Simulation summary

crystal & space group & case & theory & remark & result & measured \\
\hline
Bi$_{2}$WO$_{6}$ & C2/c & - & DFT-r2SCAN & - & density 8.68 g/cm³; cohesive energy 5.07 eV/atom & Bi2WO6 (Pca21): density 9.5 g/cm³ \\
CsGa$_{5}$Te$_{8}$(321) surface & I$\bar{4}$m2 & - & r2SCAN+rVV10 & perhaps lowered by a distortion & surface energy 0.45 J/m² & - \\
rock-salt SrO & Fm-3m & - & DFT-r2SCAN & - & lattice thermal conductivity in its best direction at 600 K by the Boltzmann equation in r2SCAN 5.91 W/(m K) & - \\
AgZn$_{3}$ & Pm$\bar{3}$m & - & DFT-r2SCAN & - & volume 14.8 Å³ per atom & - \\
Li2CuVS4 & I-42m & - & DFT-r2SCAN & - & lattice thermal conductivity in its best direction at 300 K by the Boltzmann equation in r2SCAN 5.60 W/(m K) & - \\
Dy$_{2}$RhAg(111) surface & Fm$\bar{3}$m & - & DFT-r2SCAN & - & surface energy 1.18 J/m² & - \\
CuHgCdInS$_{4}$(110) surface & I$\bar{4}$ & - & r2SCAN+rVV10 & perhaps lowered by a distortion & surface energy 0.96 J/m² & - \\
TiTa3W9Ru2 & I4mm & - & DFT-r2SCAN & - & shear modulus 131 GPa; Young's modulus 342 GPa & - \\
ScW$_{2}$C$_{3}$ & P6$_{3}$/mmc & - & DFT-PBEsol & - & volume 10.6 Å³ per atom & - \\
delafossite CuAlO$_{2}$ & R$\bar{3}$m & - & DFT-r2SCAN & - & density 5.14 g/cm³; energy above competing phases -27 meV/atom; cohesive energy 5.58 eV/atom & density 5.06 g/cm³ (delafossite) \\
Zr$_{3}$Al & Pm$\bar{3}$n & spin-orbit: if heavy & isotropic Eliashberg theory in r2SCAN & - & superconducting temperature by isotropic Eliashberg theory in r2SCAN, with any correction for spin-orbit coupling 4.8 K & - \\
W$_{23}$Si$_{44}$Bi$_{8}$As$_{2}$ & Pmmm & - & DFT-r2SCAN & - & density 10.03 g/cm³; energy above competing phases 24 meV/atom; cohesive energy 5.61 eV/atom; states at Fermi level 0.16 per eV per atom & - \\
Y$_{6}$MgC$_{3}$S$_{4}$ & R$\bar{3}$m & wavelength: 850, thickness: 600, diameter: 5, bias: 1.2, gap: HSE06, bands: hse06 & a photodiode's simulation (drift-diffusion, with HSE06's gap and carriers and r2SCAN's spectrum) & - & photodiode bandwidth 32.91 GHz; quantum efficiency at 850 nm 100 %; bandwidth-efficiency product 32.82 GHz; saturation current density 14292.0 A/cm² & - \\
CaCo$_{2}$MnO$_{6}$ & Cm & - & DFT-r2SCAN & - & volume 11.3 Å³ per atom & - \\
Al7O3(PO4)5 & P1 & - & r2SCAN, of the electrons alone, at long wavelengths & - & birefringence 0.010; refractive index 1.502 & - \\
MgCdGe$_{2}$As$_{4}$ & I$\bar{4}$ & wavelength: 670, thickness: 2500, diameter: 30, bias: 5, gap: HSE06, bands: semilocal & AMSET (on r2SCAN's bands) & - & mobility of electrons in the photodiode 4100.0 cm²/(V s); mobility of holes in the photodiode 362.6 cm²/(V s) & - \\